* single-layer NbOBr2 with the NbOI2-type structure, biaxial strain ε = -1%, relaxation started from a polar configuration: r2SCAN meta-GGA (remark: the same calculation in r2SCAN+rVV10 missed its lab check) chain-axis polar displacement of the metal ions 0.090 Å
* single-layer NbOCl2 with the NbOI2-type structure, biaxial strain ε = -1%, relaxation started from a polar configuration: r2SCAN meta-GGA (remark: the same calculation in r2SCAN+rVV10 missed its lab check) chain-axis polar displacement of the metal ions 0.097 Å
* single-layer TiOCl2 with the NbOI2-type structure, structural relaxation initialized in a polar state: r2SCAN meta-GGA (remark: the same calculation in r2SCAN+rVV10 missed its lab check; another form is lower than the polar one) chain-axis polar displacement of the metal ions 0.202 Å